## a free-standing (112) film of 8 cation layers cut from tetragonal (P42/nmc) ZrO2, indexed on a 3.6 × 3.6 × 5.2 Å cell, with 3 HF taken up on each face per 37 Å² cell
r²SCAN+rVV10 results
remark: not checked against measurements; it may have no barrier to the lower form; only metastable
surface stress along the 5.08 Å cell edge (tensile positive): -0.33 N/m
surface stress component perpendicular to the 5.08 Å axis (positive in tension): -0.23 N/m
magnitude of the surface shear stress along the 5.08 Å cell edge: 0.55 N/m